1. dimolybdenum carbide in Pbcn, orthorhombic, vacancy-mediated migration of Al, Mo-site substitution plus Mo vacancy, a < c < b cell convention: RPBE on r2SCAN geometries (remark: not checked against measurements) binding energy of the solute–vacancy pair (positive values mean binding) 0.09 eV
2. niobium mononitride in P$\bar{6}$m2, hexagonal, vacancy-mediated migration of W, on the Nb sublattice, in a pair with one Nb vacancy: DFT (r2SCAN) (remark: not checked against measurements) binding energy of the solute–vacancy pair (positive values mean binding) 0.11 eV
3. diniobium nitride in P$\bar{3}$1m, trigonal, vacancy-mediated migration of W, on the Nb sublattice, in a pair with one Nb vacancy: optB86b-vdW on r2SCAN geometries (remark: not checked against measurements) binding energy of the solute–vacancy pair (positive values mean binding) 0.21 eV
4. titanium monocarbide in Fm$\bar{3}$m, cubic, vacancy-mediated migration of Si, on the C sublattice, in a pair with one C vacancy: optB86b-vdW on r2SCAN geometries (remark: not checked against measurements) binding energy of the solute–vacancy pair (positive values mean binding) 0.10 eV
5. TiSi2 in Fddd, Li migration by the vacancy mechanism, on Si's site, paired with a vacancy of Si, axes a < b < c: RPBE on r2SCAN geometries (remark: not checked against measurements) binding energy of the solute–vacancy pair (positive values mean binding) 0.43 eV
6. cobalt disilicide in Fm$\bar{3}$m, cubic, vacancy-mediated migration of Al, on the Si sublattice, in a pair with one Si vacancy: PBEsol on r2SCAN geometries (remark: not checked against measurements; a structure wasn't relaxed in its final electronic state) binding energy of the solute–vacancy pair (positive values mean binding) 0.13 eV
7. zirconium mononitride in Fm$\bar{3}$m, cubic, vacancy-mediated migration of Si, on the Zr sublattice, in a pair with one Zr vacancy: DFT (r2SCAN) (remark: not checked against measurements) binding energy of the solute–vacancy pair (positive values mean binding) 0.58 eV
8. hafnium mononitride in Fm$\bar{3}$m, cubic, vacancy-mediated migration of Al, on the Hf sublattice, in a pair with one Hf vacancy: PBEsol on r2SCAN geometries (remark: not checked against measurements) binding energy of the solute–vacancy pair (positive values mean binding) 0.26 eV
9. Ti in P63/mmc, W migration by the vacancy mechanism, on Ti's site, paired with a vacancy of Ti: DFT (r2SCAN) (remark: not checked against measurements) binding energy of the solute–vacancy pair (positive values mean binding) 0.15 eV
10. Ta2N in P-31m, Ag migration by the vacancy mechanism, on Ta's site, paired with a vacancy of Ta: RPBE on r2SCAN geometries (remark: not checked against measurements) binding energy of the solute–vacancy pair (positive values mean binding) 0.42 eV
11. ruthenium aluminide in Pm$\bar{3}$m, cubic, vacancy-mediated migration of Sn, on the Al sublattice, in a pair with one Al vacancy: RPBE on r2SCAN geometries (remark: not checked against measurements; a structure wasn't relaxed in its final electronic state; the vacancy wasn't relaxed in its final electronic state) binding energy of the solute–vacancy pair (positive values mean binding) 0.33 eV
12. tungsten disilicide in I4/mmm, tetragonal, vacancy-mediated migration of Mg, on the Si sublattice, in a pair with one Si vacancy: optB86b-vdW on r2SCAN geometries (remark: not checked against measurements; may not be converged with the cell's size) binding energy of the solute–vacancy pair (positive values mean binding) -0.13 eV
13. dimolybdenum nitride in I4$_1$/amd, tetragonal, vacancy-mediated migration of W, on the Mo sublattice, in a pair with one Mo vacancy: RPBE on r2SCAN geometries (remark: not checked against measurements; the host's order may not be its lowest; the perfect host can distort, which makes this less sure; the ideal crystal is unstable in this method; may not be converged with the cell's size) binding energy of the solute–vacancy pair (positive values mean binding) -0.28 eV
14. tantalum mononitride in P$\bar{6}$m2, hexagonal, vacancy-mediated migration of W, on the Ta sublattice, in a pair with one Ta vacancy: DFT (r2SCAN) (remark: not checked against measurements) binding energy of the solute–vacancy pair (positive values mean binding) 0.30 eV
15. copper dialuminide in I4/mcm, tetragonal, vacancy-mediated migration of Au, on the Al sublattice, in a pair with one Al vacancy: DFT (r2SCAN) (remark: not checked against measurements) binding energy of the solute–vacancy pair (positive values mean binding) 0.19 eV
16. molybdenum disilicide in I4/mmm, tetragonal, vacancy-mediated migration of W, on the Mo sublattice, in a pair with one Mo vacancy: PBEsol on r2SCAN geometries (remark: not checked against measurements; may not be converged with the cell's size; a structure wasn't relaxed in its final electronic state) binding energy of the solute–vacancy pair (positive values mean binding) 0.03 eV